Within r²SCAN, an added nitrogen atom in amorphous W64B20N16 (mean over cells) (remark: not checked against measurements; a cell of the glass isn't fully settled; the settled glass's own saddles weren't calculated, which makes the barrier unsure; exchange with the host's own atoms wasn't searched, and may be easier; a learned potential made the glass) is found to have a ZPVE correction to the permeation activation energy, N2 gas reference of 0.00 eV.

Within r²SCAN, an added oxygen atom in amorphous Ru46W28N26 (mean over cells) (remark: not checked against measurements; leaves out a cell with no converged saddle; a learned potential made the glass) is found to have a zero-point correction to the activation energy of permeation (from triplet O2 gas) of 0.03 eV.

Within r²SCAN, an added sulfur atom in amorphous MoN (mean over cells) (remark: not checked against measurements; an unconverged hop may be higher; leaves out a cell with no converged saddle; a learned potential made the glass) is found to have a zero-point correction to the activation energy of permeation (from triplet S2 gas) of 0.03 eV.